{"formula": "HfZr5N6", "sg": "Pmmm", "case": "nitrogen-site phosphorus (P_N) (site 4 of 4), 1 out of 12", "xc": "DFT (PBEsol)", "density of electronic states g(E) within roughly 0.4 eV on either side of the Fermi level [states/eV per atom]": 0.324}
{"formula": "Hf4Zr4C3N5", "sg": "P1", "case": "neutral zirconium vacancy defect (v_Zr) (site 2 of 4), 32-atom supercell", "xc": "DFT (PBEsol)", "density of electronic states g(E) within roughly 0.4 eV on either side of the Fermi level [states/eV per atom]": 0.208}
{"formula": "Pb4SnS4Te", "sg": "Cm", "case": "neutral sulfur vacancy defect (v_S) (site 4 of 4), 30-atom supercell", "xc": "DFT (PBEsol)", "average outward breathing displacement of the defect's nearest neighbours [Å]": -0.089, "maximum atomic displacement in the host lattice [Å]": 0.190}
{"formula": "In2ClBr", "sg": "Amm2", "case": "sheet, 2 layers", "xc": "rev-vdW-DF2", "m_e* [mₑ]": 0.28}
{"formula": "SnSiGeO6", "sg": "P1", "case": "neutral hydrogen in an interstitial position (H_i), relative to the pure elements, supercell of 27 atoms", "xc": "DFT (PBEsol)", "energy of formation [eV]": 0.41}
{"formula": "Fe6GaBi", "sg": "P-6m2", "case": "neutral iron vacancy defect (v_Fe) (site 1 of 2), 24-atom supercell", "xc": "DFT (PBEsol)", "average outward breathing displacement of the defect's nearest neighbours [Å]": 0.004, "maximum atomic displacement in the host lattice [Å]": 0.204}
{"formula": "Cu2ZnO4", "sg": "Fddd", "case": "neutral antisite copper on the zinc sublattice (Cu_Zn), 28-atom supercell", "xc": "DFT (PBE)", "average outward breathing displacement of the defect's nearest neighbours [Å]": -0.052, "maximum atomic displacement in the host lattice [Å]": 0.087}
{"formula": "Sb4Se3Te3", "sg": "Pmn2_1", "case": "two-dimensional structure, 2-layer stack", "xc": "PBE+D3(BJ)", "ionization energy [eV]": 4.48}
{"formula": "Si-XII", "case": "(10-11) facet, 19.8 Å thick hydrogen-passivated film", "xc": "DFT (PBE)", "conduction band minimum below the vacuum level [eV]": 4.06}
{"formula": "Rh", "case": "(1 1 0) facet, film thickness 13.4 Å", "xc": "MEAM (force field)", "γ_surf [J/m^2]": 2.92}
{"formula": "Fe5Ni", "sg": "Cmmm", "case": "(0 1 0) facet, film thickness 3.9 Å", "xc": "EAM (force field)", "γ_surf [J/m^2]": 1.49}
{"formula": "SnGeS2Se2", "sg": "P2/m", "xc": "PBE+D3(BJ)", "softest optical mode frequency at q = 0 (negative if unstable) [cm^-1]": 75.52}
{"formula": "NbVCO", "sg": "R3m", "case": "(11-20) facet, film thickness 9.1 Å", "xc": "PBEsol+U", "remark": "doubtful: it includes the strain energy of another functional's geometry", "γ_surf [J/m^2]": 2.36}
{"formula": "rhombohedral Ca3SiO5", "sg": "R3m", "case": "N substituting for O (site 6 of 9), 1 in 15", "xc": "DFT-LDA", "total spin moment m_s of the cell [μB]": 1, "largest local magnetic moment (spin contribution) [μB]": 0.441}
{"formula": "NiAs-type PtBi", "sg": "P6_3/mmc", "case": "(11-20) facet, film thickness 4.3 Å", "xc": "PET-OMat-S (machine-learned potential)", "γ_surf [J/m^2]": 0.37}
{"formula": "wurtzite CdS", "sg": "P63mc", "case": "(11-20) surface, 8.4 Å film", "experimental value": "CdS (P63mc): electron affinity = 4.5 eV", "xc": "revPBE", "conduction band minimum below the vacuum level [eV]": 4.16}